DFT results

Hf<sub>2</sub>Co<sub>3</sub>Ni<sub>4</sub> (C2/m) / r2SCAN meta-GGA / degree of elongation of the equilibrium particle shape 1.01 / flatness of the Wulff polyhedron 1.028 / largest {hkl} Wulff area fraction 15 % / mean surface energy of the equilibrium morphology 2.50 J m-2 / 5 nm particle formation energy -0.109 eV atom⁻¹ / sphericity (Wulff construction) 0.96
ScZr<sub>4</sub>Te<sub>8</sub> (R-3m) / r2SCAN+rVV10 / degree of elongation of the equilibrium particle shape 1 / flatness of the Wulff polyhedron 1.313 / largest {hkl} Wulff area fraction 49 % / mean surface energy of the equilibrium morphology 0.54 J m-2 / 5 nm particle formation energy -0.994 eV atom⁻¹ / sphericity (Wulff construction) 0.89